Calculated properties

When fluorinated HfO$_2$($\bar{1}$11) (monoclinic, rearranged, with F) + 3.1 adsorbed HF per nm² (1.31 nm² cell) is calculated with r2SCAN+rVV10 (remark: a rebuilt layer, which a real surface needn't reach; from a provisional projection), the average ICOHP of the intact O–Hf back bonds before surface modification (lifted surface O bonded to 2 added H) is -6.05 eV and the average ICOHP of the intact O–Hf back bonds after modification for a lifted surface O atom bonded to 2 added H is -3.83 eV.